[DFT-r2SCAN] rhombohedral cobalt platinum nickel silicide (CoPt2NiSi2) (R3m, #160), at 6 GPa: change in volume = -2.871 %
[DFT-r2SCAN] Cd3B2Ge3C2 (P-6m2), at 3 GPa: change in volume = -2.958 %
[DFT-PBEsol] Pb2HfSnO6 (P4/mmm), at 16 GPa: change in volume = -7.473 %
[DFT (LDA)] γ-titanium monohydride (P4_2/mmc, #131), at 7.5 GPa: change in volume = -4.708 %
[DFT-PBE] hexagonal VHI (P6_3/mmc, #194), at 6 GPa: change in volume = -11.91 %
[rev-vdW-DF2] tetragonal magnesium tin oxide (MgSn3O4) (P4mm, #99), at 1.5 GPa: change in volume = -6.077 %
[DFT-PBEsol] NbSi4C3Ge2 (P3m1), at 12 GPa: change in volume = -7.356 %
[DFT-PBE] GaSc3O6 (R-3), at 3 GPa: change in volume = -2.109 %
[DFT-r2SCAN] rhombohedral Sn2Si2CGe3 (R3m, #160), at 2 GPa: change in volume = -2.625 %
[DFT (LDA)] tetragonal lutetium bismuth titanium oxide (LuBiTi2O6) (P4/mmm, #123), at 6 GPa: change in volume = -2.776 %
[DFT-PBE] LuTiSeO6 (P312), at 8 GPa: change in volume = -4.825 %
[DFT-PBEsol] trigonal BiAsPI (P3m1, #156), at 2 GPa: change in volume = -3.997 %
[DFT-PBE] hexagonal palladium germanide (Pd2Ge) (P6_3/mmc, #194), at 12 GPa: change in volume = -6.552 %
[PBE+D3(BJ)] SnZnO2 (P4mm), at 4 GPa: change in volume = -10.14 %
[DFT-PBE] tetragonal lead cadmium hydride (PbCdH4) (P4/mmm, #123), at 4 GPa: change in volume = -6.698 %
[r²SCAN+D3(BJ)] trigonal Al3B3N4As2 (P3m1, #156), at 3 GPa: change in volume = -6.428 %
[DFT-PBEsol] rhombohedral vanadium niobium nitride (VNb3N4) (R-3m, #166), at 5 GPa: change in volume = -1.450 %
[DFT-PBE] ZrSi3O8 (R3m), at 1.5 GPa: change in volume = -1.266 %
[DFT-PBE] NaLiB2O4 (I-4), at 4.5 GPa: change in volume = -2.829 %
[DFT-PBE] tetragonal strontium yttrium gallium oxide (SrYGaO4) (I4mm, #107), at 16 GPa: change in volume = -8.880 %
[rev-vdW-DF2] monoclinic Sn3GeO4 (Cm, #8), at 8 GPa: change in volume = -14.73 %
[DFT-PBE] rhombohedral Pd-In-Sn compound Pd3In3Sn2 (R3m, #160), at 6 GPa: change in volume = -8.824 %
[rev-vdW-DF2] trigonal Mo2SeTe3 (P3m1, #156), at 2 GPa: change in volume = -4.239 %
[DFT-PBEsol] scheelite strontium tungstate (I4_1/a, #88), at 10 GPa: change in volume = -10.35 %
[DFT-PBE] trigonal Al6PAs3Sb2 (P3m1, #156), at 4 GPa: change in volume = -5.618 %
[DFT-PBE] rhombohedral TiTaCSi (R3m, #160), at 1.5 GPa: change in volume = -0.821 %
[DFT-PBE] trigonal yttrium gallium nitride (Y3GaN4) (P3m1, #156), at 16 GPa: change in volume = -12.72 %
[DFT-PBE] rhombohedral potassium bismuth oxide (KBiO2) (R-3m, #166), at 5 GPa: change in volume = -6.223 %
[DFT-r2SCAN] HfV4C3 (P63/mmc), at 7.5 GPa: change in volume = -3.119 %
[rev-vdW-DF2] hexagonal tungsten rhenium sulfide (WReS4) (P-6m2, #187), at 3 GPa: change in volume = -5.587 %
[DFT (LDA)] trigonal cadmium mercury telluride (CdHgTe2) (P3m1, #156), at 1 GPa: change in volume = -2.036 %
[DFT-PBEsol] AgBSi (P63/mmc), at 7.5 GPa: change in volume = -5.750 %